1. Ag4Pt [R-3m]: PBEsol (remark: without LO-TO splitting) highest Γ-point phonon frequency 179 1/cm
2. potassium hexafluoroaluminate [I4/mmm]: PET-MAD-S 1.6 (machine-learned potential) (remark: without LO-TO splitting) highest Γ-point phonon frequency 635 1/cm
3. Rh6MnCuGa8 [I4/mmm]: MACE-MPA-0 (machine-learned potential) (remark: without LO-TO splitting) highest Γ-point phonon frequency 217 1/cm
4. C2H6Br5SeTa [Cmc21]: rVV10 (remark: without LO-TO splitting) highest Γ-point phonon frequency 3092 1/cm
5. PbFI, 2D sheet, uniaxial strain of +2% in the sheet plane, transverse to the shortest primitive vector: HSE06 (remark: without LO-TO splitting) highest Γ-point phonon frequency 328 1/cm
6. Al2VCr2N5 [R3m]: MACE-MPA-0 (machine-learned potential) (remark: without LO-TO splitting) highest Γ-point phonon frequency 587 1/cm
7. Pd4AuCuSn2 [Pmmm], -4.5% (001) biaxial strain, out-of-plane dimension fixed: r2SCAN (remark: without LO-TO splitting) highest Γ-point phonon frequency 248 1/cm
8. Au6CdPb [Pmm2]: PBEsol (remark: without LO-TO splitting) highest Γ-point phonon frequency 142 1/cm
9. Fe5GaSi2 [I4/mmm]: PBEsol (remark: without LO-TO splitting) highest Γ-point phonon frequency 380 1/cm
10. InAlWS6 [P-31c]: PET-MAD-S 1.6 (machine-learned potential) (remark: without LO-TO splitting) highest Γ-point phonon frequency 411 1/cm
11. Mn2Fe3GaS8 [R-3m]: PBEsol (remark: without LO-TO splitting) highest Γ-point phonon frequency 361 1/cm
12. C10H12O8 [P-1], at a pressure of 6 GPa: PET-OMat-S+D3(BJ) (machine-learned potential) (remark: doubtful: it relaxed to a cell whose proportions differ from the given one's by over 8%; without LO-TO splitting) highest Γ-point phonon frequency 3194 1/cm
13. ZrNiSi2 [Cmcm]: PBEsol (remark: without LO-TO splitting) highest Γ-point phonon frequency 502 1/cm
14. HfZrGe2O8 [C2/m]: MACE-MPA-0 (machine-learned potential) (remark: without LO-TO splitting) highest Γ-point phonon frequency 751 1/cm
15. CaAg2SnTe4 [I-42m]: PET-OMAD-S (machine-learned potential) (remark: without LO-TO splitting) highest Γ-point phonon frequency 181 1/cm
16. C5H5Br2N [Pca21], at a pressure of 6 GPa: r2SCAN+D3(BJ) (remark: without LO-TO splitting) highest Γ-point phonon frequency 3269 1/cm